Computed values

SevenNet-0 (machine-learned potential) gives La2LuScO6 (P3m1) (remark: doubtful: the cell and its end members may not have kept one structure) an excess enthalpy over a mechanical mixture of P3m1 LaLuO$_3$ and P3m1 LaScO$_3$ of 4.520 meV atom⁻¹.

PBE predicts that a (010)-oriented surface of orthorhombic HfTi$_3$N$_2$ (Amm2, No. 38) (3.5 Å thin film) has an electron work function of 3.7 eV.

PBEsol predicts that O on the F site (OF) in α-CsHF$_2$ (1/16 substitution) (remark: doubtful) has a largest local spin magnetic moment μ$_{spin}$ of 0.717 μB.

PBE predicts that rhombohedral GaAl$_3$PAs$_3$ (R3m, No. 160) has a cell parameter a of 4.016 Å and a unit-cell edge length c of 39.31 Å.